DFT results

r2SCAN predicts that CaNTe in P2₁/c has a r2SCAN band gap without spin-orbit coupling of 1.74 eV. r2SCAN gives ordered NaMgSb₀.₅P₀.₅ in P4mm a r2SCAN band gap without spin-orbit coupling of 1.35 eV. r2SCAN predicts that C₄H₁₀ClNO₃ in P2₁ has a r2SCAN band gap without spin-orbit coupling of 5.57 eV. r2SCAN predicts that K₂Cd₂OSe₂ in C2/m has a r2SCAN band gap without spin-orbit coupling of 1.90 eV.